First-principles data

Q: What does r2SCAN+rVV10 give for the reaction In(CH3)2* → InCH3* + CH3* (decomposition of an adsorbed fragment; the group's CH3 moves to a surface In atom that is three or more bonds from its site, and its In atom bonds to a surface In atom that is bonded to its site) at two bonded surface atoms (In-CH3 and As-In(CH3)2) on InAs (110) surface, otherwise clean (1.57 nm² cell)?
A: The transition-state Bader charge of the reacting C atom is -0.46 e.